DFT results

BaAcAl4H (barium actinium aluminum hydride) (P3m1) / r2SCAN / volume: 25 Å³/atom